First-principles data

We ran PET-OMat-S (machine-learned potential) on neutral V_Se (6-fold site) in MgY3Sc3Se8 (space group R-3m) (30-atom cell, μi = μi(pure element)) and found that its formation energy is 4.05 eV.